Simulation summary

three-layer Aurivillius Ti3Bi2La2O12
functional: DFT-HSE06
computed band gap: 3.71 eV

orthorhombic bismuth selenochloride (space group Pnma)
functional: DFT-HSE06
computed band gap: 2.36 eV

Cs8Cd9Te15 (space group Cm)
functional: DFT-HSE06
computed band gap: 1.01 eV

Ge3SiH4 (space group P3m1)
functional: DFT-HSE06
computed band gap: 2.10 eV